Simulation summary

1. gaseous PbOCl2, name: dichlorooxolead: PBE0-D3(BJ)//ωB97X-D3(BJ) (remark: not checked against measurements; not a one-electron transition, so may not be a spectrum's first strong band) anion VDE 4.53 eV
2. CHNH adsorbed on the Si-terminated (10-11) surface of hexagonal MoSi2: RPBE//rev-vdW-DF2 (remark: the same calculation in rev-vdW-DF2 missed its lab check) formation energy taking CH4(g), NH3(g) and H2(g) as reference states 1.56 eV